Simulation summary

Compound	Functional	Remark	Ea for hopping along the fast-diffusion direction [eV]
a single Co adatom on Mo(110) with Ti in a quarter of its top layer	PBEsol	not checked against measurements; functionals disagree on its spin; the added element's arrangement is assumed	0.693